- LaNbSn3 in P63/mmc: DFT (r2SCAN) mean imaginary dielectric constant ε₂ due to interband transitions at wavelengths of 800 to 2500 nm 25